Calculated properties

Within r²SCAN+rVV10, neutral antisite rhodium on the silver sublattice (Rh_Ag) in Rh2AgSe4 (rhodium silver selenide) (space group I41/amd, #141) (28-atom simulation cell) is found to have a mean density of states in a window of roughly ±0.4 eV centred on EF of 0.479 states/eV per atom. Within mBEEF, Sc5Te4 (scandium telluride) (space group I4/m, #87) is found to have a mean density of states in a window of roughly ±0.4 eV centred on EF of 1.027 states/eV per atom. Within r2SCAN, Y4IrSi7 (yttrium iridium silicide) (space group Cmmm, #65) (closely spaced dopants) is found to have a mean density of states in a window of roughly ±0.4 eV centred on EF of 0.398 states/eV per atom. Neutral antisite silicon on the chromium sublattice (Si_Cr) (site 2 of 2) in Cr5MnSi2 (chromium manganese silicide) (space group P-4m2, #115) (32-atom simulation cell) was studied in optB86b-vdW, where its mean density of states in a window of roughly ±0.4 eV centred on EF equals 0.797 states/eV per atom.